{"compound": "Cr3MnAl2", "space_group": "P4mm", "system": "ISPIN = 1", "method": "r2SCAN meta-GGA", "formation energy per atom [eV/atom]": 0.0}
{"compound": "Cs2TaNiTe4", "space_group": "C2/c", "system": "neutral Ta vacancy", "method": "r2SCAN+rVV10", "net moment change per monovacancy (ΔM_vac) [μB]": -1}
{"compound": "NaSrZrSbO6", "space_group": "F-43m", "method": "r2SCAN meta-GGA", "density [g/cm^3]": 5.31, "energy relative to competing phases [meV per atom]": 7, "cohesion energy [eV/atom]": 5.50}
{"compound": "Cs3Hg4", "space_group": "Immm", "system": "(001) facet", "method": "RPBE", "remark": "relaxed again to a b axis 12% longer than its try's", "Ead of N using RPBE [eV]": 2.54}
{"compound": "K3Nb(O2)4", "space_group": "I-42m", "method": "r2SCAN+rVV10", "cell volume per atom [A^3/atom]": 15}
{"compound": "BiGa7Rh8F48", "space_group": "R-3", "method": "r2SCAN0", "density [g/cm^3]": 5.32, "energy relative to competing phases [meV per atom]": 30}
{"compound": "HfGe", "space_group": "Fm-3m", "method": "r2SCAN meta-GGA", "net spin moment [μB per atom]": 0.0}
{"compound": "Ta2MnB2", "space_group": "P4/mbm", "method": "r2SCAN meta-GGA", "max. atomic moment [μB]": 1.36, "magnetization [T]": 0.00, "unsigned degree of spin polarisation at EF [%]": 0.00, "energy of the lowest non-ferromagnetic order relative to the ferromagnetic state [meV per magnetic atom]": -27}
{"compound": "ZrMoN", "space_group": "P4/nmm", "system": "dilute solid solution of osmium", "method": "r2SCAN meta-GGA", "E_sol(Os) [eV]": -0.36, "E_sol(Os) at the solubility limit [eV]": -0.29, "misfit volume of Os [Å^3]": -3.0}
{"compound": "ZnAlPSe", "space_group": "Pmn21", "method": "DD-RSH-CAM with spin-orbit coupling", "calculated VBM–CBM gap [eV]": 3.1}
{"compound": "Sc6Bi5Te", "space_group": "C2/m", "method": "GGA-PBEsol", "formation energy per atom [eV/atom]": -0.8}
{"compound": "Sc5ZrN4", "space_group": "C2/m", "method": "r2SCAN meta-GGA", "density [g/cm^3]": 4.37, "energy relative to competing phases [meV per atom]": 58, "cohesion energy [eV/atom]": 6.20, "DOS at EF [per eV per atom]": 0.31}
{"compound": "CsErW2O8", "space_group": "C2/c", "method": "DD-r2SCANH", "remark": "4f levels left out", "Eg^dir − Eg (DD-r2SCANH) [eV]": 0.00}
{"compound": "calcium bismuth tantalate (CaBi2Ta2O9)", "space_group": "Cmc21", "system": "(001) facet", "method": "r2SCAN+rVV10", "electron affinity χ from a semilocal functional [eV]": 4.39, "semilocal ionization energy [eV]": 7.83}
{"compound": "Mg7Ga", "space_group": "P-6m2", "system": "(0001) facet", "method": "r2SCAN meta-GGA", "remark": "on the Mg3Ga side of (0001), next to Ga and Mg", "dissociative chemisorption energy of H2 with fragments on neighbouring sites at the r²SCAN level [eV]": -0.09}
{"compound": "SrOs2B2", "space_group": "I4/mmm", "method": "r2SCAN meta-GGA", "formation energy per atom [eV/atom]": -0.3}
{"compound": "Cs2Cu3NiF10", "space_group": "P-1", "method": "r2SCAN+U", "incompressibility [GPa]": 46}
{"compound": "orthorhombic zirconium molybdate", "method": "r2SCAN meta-GGA", "net spin moment [μB per atom]": 0.0}
{"compound": "wurtzstannite copper cadmium germanium sulfide", "method": "r2SCAN meta-GGA", "density [g/cm^3]": 4.62, "energy relative to competing phases [meV per atom]": -4, "cohesion energy [eV/atom]": 3.59, "experiment": "density = 4.6067 g/cm³ (orthorhombic, from X-ray cell)"}
{"compound": "Cs3(SH)S", "space_group": "P21/c", "system": "gap: G0W0", "method": "the Bethe-Salpeter equation (on r2SCAN's bands)", "lowest singlet exciton binding energy from the Bethe–Salpeter equation [eV]": 0.554, "splitting between the lowest singlet and the lowest bright exciton [meV]": 204, "splitting between the lowest singlet and the first non-dark singlet [meV]": 39, "first bright exciton's total oscillator strength [per nm³]": 0.26, "lowest bright exciton oscillator strength for optimally polarised light [per nm³]": 0.8, "E(S1) − E(T1) [meV]": 48.0}
{"compound": "InAsS4", "space_group": "I-4", "method": "r2SCAN+rVV10", "minimum CB to CB+1 separation ΔE_min around the CBM [eV]": 1.28, "m*e along the lightest axis [m_e]": 0.69, "heaviest principal electron mass [m_e]": 1.00, "splitting between the spin-up and spin-down conduction band minima [eV]": 0.00, "splitting between the lowest and next conduction bands at the conduction band minimum [eV]": 1.44, "minimum energy spacing between the highest and second-highest valence bands near the band edge [eV]": 0.26}
{"compound": "delafossite silver indium oxide", "system": "(01-12) facet", "method": "the study of adsorption in HSE06+D4 (starting from r2SCAN's structures)", "remark": "at this coverage", "adsorption energy E_ads of OH calculated using HSE06 with the D4 dispersion correction [eV]": 1.841}
{"compound": "hexagonal MnNiGa", "space_group": "P63/mmc", "system": "(0001) facet", "method": "r2SCAN meta-GGA", "E_surf [J m⁻²]": 1.6}
{"compound": "AgIr2O6", "space_group": "P-31m", "method": "r2SCAN meta-GGA", "max. atomic moment [μB]": 0.53, "magnetization [T]": 0.00, "unsigned degree of spin polarisation at EF [%]": 0.00, "energy of the lowest non-ferromagnetic order relative to the ferromagnetic state [meV per magnetic atom]": -19}